Calculated properties

Task: estimate the PBE0-D3(BJ) result for gaseous Ga(tfac)3 (tfac: trifluoroacetylacetonato).
Answer: shortest Ga-O distance, centre to ligand 1.951 Å, max. Ga-O bond length (central atom to ligand) 1.964 Å, intrinsic atomic orbital charge on the central Ga 1.19 e and net Bader charge on the Ga center 2.09 e

Task: estimate the ωB97X-D3(BJ) result for gaseous Ga(O2CH)3⁺ (doublet, rearranged, cation of: tris(formato)gallium).
Answer: shortest Ga–O distance 1.933 Å

Task: estimate the PBE0-D3(BJ) result for gaseous [Ga(OMe)]2.
Answer: shortest Ga-O distance, centre to ligand 2.012 Å, max. Ga-O bond length (central atom to ligand) 2.016 Å, intrinsic atomic orbital charge on the central Ga 0.40 e, net Bader charge on the Ga center 0.72 e and r(M···M) between the two central atoms 3.200 Å

Q: What does r²SCAN give for gallium oxide (C2/m) (monoclinic β-gallia structure with a > c > b and β = 104°, tensile loading in the [101] direction, all other stresses zero)?
A: The shortest interatomic distance d(Ga–O) at the highest stress for pairs that were neighbours before straining is 1.84 Å and the d_max(Ga–O) at peak stress over pairs that are neighbors at zero strain is 2.28 Å.

Q: What does PBE0-D3(BJ) give for gaseous [Ga(OtBu)]2?
A: The shortest Ga-O distance, centre to ligand is 2.015 Å, the max. Ga-O bond length (central atom to ligand) is 2.035 Å, the intrinsic atomic orbital charge on the central Ga is 0.35 e, the net Bader charge on the Ga center is 0.71 e and the r(M···M) between the two central atoms is 3.210 Å.

Q: What does PBE0-D3(BJ) give for gaseous [Ga(OiPr)]2?
A: The shortest Ga-O distance, centre to ligand is 2.003 Å, the max. Ga-O bond length (central atom to ligand) is 2.029 Å, the intrinsic atomic orbital charge on the central Ga is 0.36 e, the net Bader charge on the Ga center is 0.71 e and the r(M···M) between the two central atoms is 3.208 Å.

Q: What does ωB97X-D3(BJ) give for gaseous GaO(OH)⁺ (doublet, cation of: hydroxooxogallium)?
A: The shortest central atom–ligand distance d(Ga–O) is 1.694 Å, the longest Ga–O distance from the central atom to a ligand is 1.749 Å and the angle O-Ga-O is 174 °.